First-principles data

DFT-r2SCAN run on ordered Si2.5Ge0.5N4 [Cc], Al_Si center (site 2 of 5), 1 in 10 (remark: doubtful) finished: net spin moment of the cell = 0.500 μB, largest spin moment on one atom = 0.180 μB
DFT-PBEsol run on Li3Ag [Fm-3m], neutral Ag vacancy, 32-atom cell, Ag-rich finished: formation energy = 0.8 eV
DFT (LDA) run on copper indium gallium oxide (Cu2InGaO4) [P-3m1], neutral v_Ga center, 32-atom cell, from the pure elements (remark: doubtful: it includes the strain energy of another functional's geometry) finished: formation energy = 6.6 eV
vdW-DF2 run on hexagonal GaS, isolated sheet, 3 layers finished: cleavage energy = 0.2 J/m2
DFT-r2SCAN run on ordered W0.5Mo0.5 [C2/m], Ta_W center (next to 4 Mo and 4 W), 1 in 12 finished: lattice constant a = 9.999 Å, lattice constant b = 3.164 Å, lattice constant c = 8.959 Å, mean distance from the doped site to its 8 nearest neighbours = 2.759 Å, change in volume per atom = 0.470 %
GLLB-SC run on gallium aluminum phosphide (Ga2AlP3) [P3m1], (11-20) slab, 7.8 Å film finished: calculated band gap = 2.5 eV
RPBE run on MgAg3, (111) film, about 9 Å thick, with Li for the outermost Ag finished: work function = 3.3 eV
DFT (LDA) run on Ni2TlS2, (101) film, about 7 Å thick finished: work function = 5.1 eV
rev-vdW-DF2 run on Mo4SSeTe6 [Pm] finished: lattice constant a = 5.987 Å, lattice constant b = 3.457 Å, lattice constant c = 13.72 Å
DFT-PBEsol run on magnesium sulfide (MgS2) [R-3m] finished: formation energy = -0.9 eV/atom
SevenNet-0 (machine-learned potential) run on hafnium nickel lead silicide (Hf2Ni2PbSi) [P-4m2] finished: energy of mixing from HfNiSi and HfNiPb in the F-43m structure = 31.08 meV/atom
DFT-PBEsol run on GaAlAsSb [P3m1] (remark: doubtful: the gap is so narrow that the bands may be inverted) finished: hole mass (harmonic mean over directions) = 0.128 m_e
DFT-PBEsol run on strontium magnesium selenide (SrMgSe2) [R-3m], Rb_Sr center, under -1.5% of biaxial strain in the (0001) plane ({111} on the underlying cubic axes), 1 in 7 finished: lattice constant a = 4.063 Å, lattice constant c = 20.60 Å, mean distance from the doped site to its 6 nearest neighbours = 3.166 Å, change in volume per atom = 1.119 %
DFT-PBEsol run on As5SbSe2Te7 [P3m1], Cl_Se center (3-fold site), 1 in 6 finished: lattice constant a = 4.058 Å, lattice constant c = 28.14 Å, mean distance from the doped site to its 3 nearest neighbours = 2.899 Å, change in volume per atom = 0.450 %
PBEsol+D3(BJ) run on hexagonal InGaO3, (10-10) slab, 5.8 Å film (remark: doubtful: it includes the strain energy of another functional's geometry) finished: surface energy = 1.4 J/m2
DFT (LDA) run on ordered Hf0.5Zr0.5C [R-3m], neutral Zr_Hf center, 28-atom cell, from the pure elements (remark: doubtful: it includes the strain energy of another functional's geometry) finished: formation energy = 0.1 eV
PBE+D3(BJ) run on ordered Ge0.5Si0.5O2 [Pmn2_1], (100) slab, 7.0 Å film (remark: doubtful: it includes the strain energy of another functional's geometry) finished: surface energy = 2.6 J/m2
DFT-PBEsol run on manganese phosphide (MnP), (001) slab, about 9 Å thick, with As for the outermost P (remark: doubtful: the cells may be in different spin or electronic states, so their differences needn't come from the stated change) finished: work function = 4.9 eV
DFT-PBE run on InAl2N3 [Cmc21], O substituting for N (next to 4 Al), 16.7% O finished: lattice constant a = 3.259 Å, lattice constant b = 17.43 Å, lattice constant c = 5.316 Å, mean distance from the doped site to its 4 nearest neighbours = 2.010 Å, change in volume per atom = 2.537 %
DFT-PBEsol run on NiCu2Al3 [P-3m1], (10-10) surface, 10.7 Å film finished: work function = 4.5 eV
MACE-MPA-0 (machine-learned potential) run on AgSnTeSe [R3m] finished: formation energy = -0.2 eV/atom
HSE06@PBE run on t-ZrO2, (100) slab, 9.0 Å film finished: calculated smallest direct gap = 4.931 eV; vs observed: ZrO2 (tetragonal, P42/nmc): smallest direct gap 5.87 eV (film, nanostructure, 5 nm layers in Al2O3 nanolaminate, Al2O3 absorption subtracted, optical transmission and reflection)
DFT-r2SCAN run on ordered NaCl0.8Br0.2 [C2/m] finished: lattice constant a = 6.934 Å, lattice constant b = 4.003 Å, lattice constant c = 16.50 Å
DFT-PBE run on FeCoNi intermetallic [P3m1] finished: volume = 11 Å³/atom
r2SCAN+rVV10 run on ordered SnS0.5Se0.5 [Amm2] finished: formation energy = -0.5 eV/atom
DFT-PBEsol run on C-type Lu2Si2O7 finished: shortest distance between two atoms = 1.631 Å
PET-OMat-S+D3(BJ) (machine-learned potential) run on BiSbI6 [R-3] finished: bulk modulus = 11 GPa
DFT-PBEsol run on ordered Sn0.5Ge0.5O2 [Cmmm], neutral v_Ge center, 24-atom cell finished: net spin moment of the cell = 3.99 μB, largest spin moment on one atom = 0.344 μB
HSE06@PBE run on hafnium tin sulfide (HfSnS4) [Imma] finished: calculated widest gap near the Fermi level = 1.209 eV, calculated gap between filled and empty levels = 1.209 eV
DFT (LDA) run on zirconium molybdenum telluride (ZrMoTe4) [P2_1/m], neutral v_Te center (site 1 of 4), 24-atom cell finished: density of states within about 0.4 eV of the Fermi level = 0.526 states/eV per atom
DFT-PBE run on cadmium platinum fluoride (CdPtF6) [R-3], Sn_Pt center, 1 in 4 finished: calculated widest gap near the Fermi level = 2.045 eV, calculated gap between filled and empty levels = 2.045 eV
PET-MAD-S 1.6+D3(BJ) (machine-learned potential) run on rubidium potassium fluoride (Rb2KF3) [C2/c] finished: formation energy = -3.0 eV/atom